SevenNet-0 (machine-learned potential) run on Hg₃ZnSTe₃ (#160), +1.8% [112̄0]/[0001] shear strain finished: energy relative to the unstrained cell = -5.404 meV/atom, shear stress = 0.192 GPa
MACE-MPA-0 (machine-learned potential) run on ZrPt7 (Fm-3m), +3% uniaxial strain along [111] finished: energy relative to the unstrained cell = 10.33 meV/atom, uniaxial stress, positive in tension = 6.804 GPa
r2SCAN meta-GGA run on CdHg₃S₂Te₂ (#160), ε_[11̄00] = -1%, uniaxial finished: energy relative to the unstrained cell = 0.302 meV/atom, uniaxial stress, positive in tension = -0.337 GPa
rigid-ion Morse (force field) run on Ge₂SnSiO₈ (#47), ε_[001] = +2%, uniaxial finished: energy relative to the unstrained cell = 5.477 meV/atom, uniaxial stress, positive in tension = 8.781 GPa
MACE-MPA-0 (machine-learned potential) run on Pb₂ZrTiO₆ (#25), (001) in-plane biaxial strain of -0.75% (remark: doubtful: it relaxed to a cell whose proportions differ from the given one's by over 8%) finished: energy relative to the unstrained cell = 0.271 meV/atom, mean in-plane stress, positive in tension = -0.360 GPa
DFT (PBEsol) run on Cd₆S₂SeTe₃ (#8), (001) in-plane biaxial strain of +2%, no out-of-plane cell relaxation finished: energy relative to the unstrained cell = 7.293 meV/atom, mean in-plane stress, positive in tension = 1.949 GPa
MACE-MPA-0 (machine-learned potential) run on YFeB (P4/nmm), +3% biaxial strain in the (001) plane finished: energy relative to the unstrained cell = 12.70 meV/atom, mean in-plane stress, positive in tension = 4.274 GPa
DFT-LDA run on CuInSn₆ (#148), -3.6% [11̄00] uniaxial strain, lateral dimensions fixed (remark: doubtful) finished: energy relative to the unstrained cell = 9.459 meV/atom
rigid-ion Morse (force field) run on cubic SrSnO₃ (#221), (111) in-plane biaxial strain of +1.5% finished: energy relative to the unstrained cell = 5.535 meV/atom, mean in-plane stress, positive in tension = 4.305 GPa
MACE-MPA-0 (machine-learned potential) run on MgHg₃S₂Se₂ (#160), (0001) in-plane biaxial strain of -1% finished: energy relative to the unstrained cell = 1.436 meV/atom, mean in-plane stress, positive in tension = -0.827 GPa
rev-vdW-DF2 run on In₃GaTeSe₂S (#10), +1.5% [100]/[010] shear strain finished: energy relative to the unstrained cell = 0.441 meV/atom, shear stress = 0.322 GPa
SevenNet-l3i5 (machine-learned potential) run on AlB2-type ZrB₂, ε_[0001] = -2%, uniaxial finished: energy relative to the unstrained cell = 4.962 meV/atom, uniaxial stress, positive in tension = -7.768 GPa
r2SCAN meta-GGA run on YRhH₆ (#166), ε_[0001] = -1%, uniaxial finished: energy relative to the unstrained cell = 0.365 meV/atom, uniaxial stress, positive in tension = -1.167 GPa
DFT (PBEsol) run on PdPtCu₂O₄ (#10), ε_[001] = -1%, uniaxial (remark: doubtful) finished: energy relative to the unstrained cell = 1.099 meV/atom
PET-OMat-S (machine-learned potential) run on Ta₃Nb₂C₅ (#71), (010) in-plane biaxial strain of +0.75% finished: energy relative to the unstrained cell = 2.706 meV/atom, mean in-plane stress, positive in tension = 5.010 GPa
CHGNet 0.3.0 (machine-learned potential) run on CsCl-type LuZn, (001) in-plane biaxial strain of -2.4% finished: energy relative to the unstrained cell = 4.039 meV/atom, mean in-plane stress, positive in tension = -1.226 GPa
PET-OMAD-S (machine-learned potential) run on W₂Pt₂AlCu (#11), (001) in-plane biaxial strain of -2% finished: energy relative to the unstrained cell = 12.20 meV/atom, mean in-plane stress, positive in tension = -7.216 GPa
r2SCAN meta-GGA run on Hg4SSe2Te (R3m), +1.5% biaxial strain in the (10-10) plane, other dimensions held finished: energy relative to the unstrained cell = 4.228 meV/atom, mean in-plane stress, positive in tension = 1.506 GPa
DFT (PBEsol) run on ScTiPd₆ (#123), (001) in-plane biaxial strain of +1% finished: energy relative to the unstrained cell = 1.700 meV/atom, mean in-plane stress, positive in tension = 1.971 GPa
SevenNet-0 (machine-learned potential) run on Mo₂Ru₇Co₃ (#6), +4.5% [100]/[010] shear strain finished: energy relative to the unstrained cell = 1.846 meV/atom, shear stress = 1.154 GPa
DFT (PBEsol) run on Pb4SnS2Se3 (R-3m), +2% biaxial strain in the (0001) plane finished: energy relative to the unstrained cell = 4.970 meV/atom, mean in-plane stress, positive in tension = 1.481 GPa
PET-OMat-S (machine-learned potential) run on CoNi₆Sb (#123), (110) in-plane biaxial strain of +0.5% finished: energy relative to the unstrained cell = 0.530 meV/atom, mean in-plane stress, positive in tension = 1.415 GPa
PET-OMat-S (machine-learned potential) run on Fe₃C (#182), (0001) in-plane biaxial strain of -2.25%, no out-of-plane cell relaxation finished: energy relative to the unstrained cell = 13.08 meV/atom, mean in-plane stress, positive in tension = -9.198 GPa
DFT (PBEsol) run on Ge₃Si₃N₈ (#146), ε_[0001] = +1.5%, uniaxial finished: energy relative to the unstrained cell = 2.742 meV/atom, uniaxial stress, positive in tension = 6.020 GPa